DFT results

## Mg3Au4Al [P4/mmm, #123]
optB86b-vdW results
calculated E_gap: 0.00 eV

## VN2S6 [R3, #146], (0001)-plane biaxial strain: +2.25%
DFT (LDA) results
calculated E_gap: 0.00 eV